According to DFT-PBEsol, tetragonal PbHgSe₂ (P4/mmm) (in the HgPbS₂ lattice) has a lowest zone-center optical phonon frequency (negative if imaginary) of 21.87 cm-1.

According to MACE-MPA-0+D3(BJ) (machine-learned potential), 1T-hafnium disulphide has a lowest zone-center optical phonon frequency (negative if imaginary) of 174.2 cm-1.